Simulation summary

At the DFT-r2SCAN level, SrSc2O4 (space group Pnma) shows a mean atomic volume of 12.5 Å^3/atom.

At the DFT-r2SCAN level, Li₂HgPd₂O₄ (space group C2/m, #12) shows a mass density of 7.13 g/cm^3, an energy relative to competing phases of 80 meV per atom and a cohesive energy per atom of 3.59 eV per atom.

At the DFT-PBE level, zircon scandium vanadate shows a net spin moment of 0.00 μ_B/atom.

According to r2SCAN+rVV10, CuICl (space group Cm, #8) has an E_f of -0.45 eV per atom.

At the DFT-r2SCAN level, Pb2O(SO4) (space group C2/m) shows a net spin moment of 0.00 μ_B/atom.

At the DFT-r2SCAN level, GdS (space group Fm-3m) shows a theoretical band gap of 0.00 eV.

According to DFT-r2SCAN, cryolite (sodium aluminum fluoride) has a mass density of 3.10 g/cm^3, an energy relative to competing phases of 34 meV per atom and a cohesive energy per atom of 4.58 eV per atom. In experiments on it, the density is 2.9 g/cm³ (cryolite, monoclinic).

According to DFT-r2SCAN, V₂OF₃ (space group Cmcm, #63) has an E_f of -2.99 eV per atom.

At the r2SCAN+rVV10 level, post-perovskite CaPtO₃ shows a shear modulus of elasticity of 83 GPa and a Young's modulus (Y) of 215 GPa.

At the r2SCAN+U+rVV10 level, CrNb₂O₆ (space group P4₂/mnm, #136) shows a largest atomic magnetic moment of 2.46 Bohr magnetons, a saturation magnetization of 0.00 T and an energy gain of the FM state over the most stable alternative spin configuration of -2 meV per magnetic atom.

According to DFT-PBE, AgZn₄As₃ (space group R-3m, #166) has a net spin moment of 0.00 μ_B/atom.

At the r2SCAN+U level, CrV2SbO8 (space group C2/m) shows a mass density of 5.42 g/cm^3 and an energy relative to competing phases of 11 meV per atom.

At the DFT-HSE06 level, Sm3Fe4ThO12 (space group Pm) shows an E_f of -2.65 eV per atom.

According to DFT-r2SCAN, LaIr₃In₄ (space group P4/mmm, #123) has a mean atomic volume of 21.9 Å^3/atom.

At the DFT-PBE level, Cs₆SnI₂ (space group P4/mnc, #128) shows a net spin moment of 0.00 μ_B/atom.

According to DFT-r2SCAN, AlB2-type ytterbium disilicide has a shear modulus of elasticity of 40 GPa and a Young's modulus (Y) of 103 GPa.

At the DFT-r2SCAN level, lanthanum monotelluride (space group P6₃/mmc, #194) shows a net spin moment of 0.00 μ_B/atom.

At the r2SCAN+U level, NaWF₄ (space group P2/c, #13) shows a mean atomic volume of 13.8 Å^3/atom.

At the DFT-r2SCAN level, TiTaGaC (space group P6₃mc, #186) shows a mass density of 9.29 g/cm^3, a cohesive energy per atom of 6.45 eV per atom and a DOS at EF of 0.398 per eV per atom.

At the DFT-HSE06 level, CsLaS₂ (space group R-3m, #166) shows an E_f of -2.08 eV per atom.

At the DFT-r2SCAN level, LiBrO₄ (space group I-4, #82) shows a mean atomic volume of 16.8 Å^3/atom.

According to DD-r2SCANH, sodium cyanate (space group Pmn2₁, #31) has a theoretical band gap of 8.98 eV.

At the r2SCAN+rVV10 level, LaPS (space group P2₁/m, #11) shows an E_f of -1.92 eV per atom.

According to DFT-r2SCAN, PbRhO₃ (space group Fd-3m, #227) (spin polarization neglected) has a mass density of 9.09 g/cm^3, a cohesive energy per atom of 4.36 eV per atom and a DOS at EF of 0.509 per eV per atom.